- Nb7TaC2N2 in Pm: MS2 (remark: doubtful: it includes the strain energy of another functional's geometry) energy of mixing from Nb4CN and Ta4CN in the P21/m structure -0.066 meV/atom